{"formula": "hydroxyl-covered monoclinic HfO2(-111) with OH densities of 2.3 nm⁻² (terminal) and 2.3 nm⁻² (bridging)", "case": "O atom (in C6H15O3Ti; bonded to C and Ti, and to Hf of the surface) of the adsorbed product of the step O-Ti(OiPr)3* + H2O → O-Ti(OH)(OiPr)2* + iPrOH (earlier: Ti(OiPr)4 binds at O-H and loses OiPr as iPrOH), θ = 0.76 nm⁻²", "xc": "r2SCAN ΔSCF on r2SCAN+rVV10 geometries", "remark": "its lab check passed, but had no case like this; the product may have lower forms", "O 1s BE (vs. E_vac of the adsorbate-free surface, one-point calibration to experiment) [eV]": 536.49, "O 1s core-level shift with respect to the substrate line [eV]": 1.29, "initial-state component of the O 1s binding energy shift with respect to the substrate line [eV]": 0.83, "O 1s core-level shift from the substrate line (final-state part only) [eV]": 0.46}
{"formula": "SiO2(101) (α-cristobalite, single SiOH: 4.9 nm⁻²)", "case": "O atom (in a molecule with no bond to the surface; bonded to C and Ni; one of 4 alike) of intact adsorbed Ni(acac)2, θ = 0.61 nm⁻²", "xc": "PBEsol ΔSCF on r2SCAN+rVV10 geometries", "remark": "its lab check passed, but had no case like this", "O 1s BE (vs. E_vac of the adsorbate-free surface, one-point calibration to experiment) [eV]": 538.03, "O 1s core-level shift with respect to the substrate line [eV]": 0.09}